First-principles data

1. the reaction CH3C(CH)O* → CH3CCH* + O* on Mo(110): rev-vdW-DF2 C-O distance in the transition state (breaking bond) 1.62 Å, magnitude of the transition state's imaginary frequency (rigid slab) 362 cm-1, net Bader charge on the adsorbate in the transition state -1.61 e, zero-point correction to the forward barrier -0.04 eV